First-principles data

black ZnP2
functional: TASK
electron band mass: 0.36 m₀

S (P3_121)
functional: PBE+D3(BJ)
electron band mass: 1.29 m₀

Ca2 Mg1 O6 Zn3 (R3), -2% (0001) biaxial strain
functional: DFT-PBEsol
electron band mass: 0.26 m₀

Al1 Cu2 Ga1 S4 (I-4), biaxially strained by +2.25% in the (001) plane, cell otherwise fixed
functional: vdW-DF2
electron band mass: 0.15 m₀

Ge1 O8 Sn3 (Cmmm), -3% strain applied along the [001] axis
functional: revPBE
electron band mass: 0.19 m₀

Cl1 O4 Tl1 (F-43m)
functional: revPBE
electron band mass: 0.83 m₀

γ-WO3, +0.8% (001) biaxial strain
functional: DFT-PBEsol
remark: doubtful
electron band mass: 0.37 m₀
lab value: unstrained WO3 (P21/c): electron mass 0.9 m_e (298 K, approximate value)

Al1 B1 N2 (P-4m2), -1.5% (001) biaxial strain
functional: PBE+D3(BJ)
electron band mass: 0.42 m₀

Al2 In1 N3 (Cmc2_1)
functional: DFT-PBEsol
electron band mass: 0.25 m₀

Ga3 In1 N4 (Cm), -1% (100) biaxial strain
functional: DFT (LDA)
electron band mass: 0.11 m₀

Be4 Se1 Te3 (P-4m2)
functional: DFT-PBEsol
electron band mass: 0.36 m₀

P-AuBr, -2.4% (001) biaxial strain
functional: PBE+D3(BJ)
electron band mass: 0.60 m₀